First-principles data

With PBEsol on HSE06 geometries, we obtain for a complex of a Zn dopant on an Al site and a Zr dopant on an Al site in wurtzite AlN (charge +1, spin 1/2, about Cs symmetry, nucleus: Al with 4 N at 1.87 to 1.90 Å, 1.9 Å from the atom with the most spin, mean of 2 alike) a ²⁷Al CQ of 4.19 MHz and a spin-up minus spin-down electron count in the atom's Voronoi cell of 0.000 electrons. Calculations on the gas-phase dissociation P(NHMe)3 → P(NHMe)2 + NHMe with r2SCAN-D4//ωB97X-D3(BJ) (remark: not checked against measurements) yield a ΔE_diss(0 K) of 2.97 eV. Calculations on the gas-phase ligand exchange Ti(N(CH3)2)4 + SiH(CH3)3 → TiH(N(CH3)2)3 + Si(CH3)3(N(CH3)2) with r2SCAN-D4//ωB97X-D3(BJ) (remark: not checked against measurements; a lower saddle may exist) yield an enthalpy barrier at 298 K with respect to the free reactants on the singlet potential energy surface of 68.0 kJ mol⁻¹. Calculations on an H on metal at an O vacancy holding two H (charge 0) in a-InGaZnO4 obtained at a quenching rate of 3 K ps⁻¹ with r²SCAN (remark: such values missed their lab check, which had only other elements; a learned potential made the glass; some sites include a lasting rearrangement of the glass) yield an average absolute value of C_Q(²H) across 16 sites of 0.061 MHz, a lower end of the range of ²H C_Q magnitudes at 16 sites of 0.040 MHz, a largest ²H NMR quadrupolar coupling magnitude C_Q in a set of 16 sites of 0.085 MHz, a 1σ scatter of absolute ²H C_Q values over 16 sites of 0.012 MHz, a ²H quadrupole coupling constant magnitude C_Q averaged over the 3 sites where the ²H bonds to 1 In of 0.055 MHz and a ⟨abs(C_Q)⟩ of ²H over 3 sites bonded to 1 In and 1 Zn of 0.060 MHz. With PBE0-D3(BJ)/SMD//B3LYP-D4 with 12 explicit outer waters, we obtain for the aqueous half-reaction [Ce(C6H5O7)(H2O)5]⁺ + H2O + e⁻ ⇌ [Ce(C6H5O7)(H2O)6] (ligand, in any protonation state: citrate) (remark: the method's mean absolute error on like measurements is 0.19 V) a standard reduction potential E° versus the standard hydrogen electrode of 1.39 V. Calculations on the transition state of the gas-phase protolysis Ti(CH3)2Cp2 + HI → Ti(CH3)Cp2I + CH4 (singlet path, step 1 of 2) with ωB97X-D3(BJ) yield a r_H–C (bond formed during the reaction) of 1.58 Å and a H–C Mayer BO (bond made in the reaction) of 0.23. With rev-vdW-DF2//r2SCAN+rVV10, we obtain for trisilylamine adsorbed on fluorinated rutile SnO2(110), with 4.7 terminal F and 4.7 bridging F per nm² (molecular adsorbate, areal density 0.78 nm⁻²) (remark: not checked against measurements; the gap nearly closes, so it's sensitive to the cell and method; depends on the slab's thickness; at best metastable, as a reacted form is lower in r2SCAN+rVV10) an electronic adsorption energy ΔE_ads, exothermic negative of -0.68 eV. Calculations on a Zn atom (neighbours O at 2.02, 2.04, 2.10, 2.11 and 2.13 Å; nearest metal Zn at 2.82 Å) in amorphous indium-zinc oxide (1:3 In:Zn) (sample 5, generated by quenching, no defect introduced) with r²SCAN (remark: not checked against measurements; a learned potential made the glass) yield a ΔEB(Zn 1s, initial state) with respect to the pristine-film Zn average of -0.04 eV.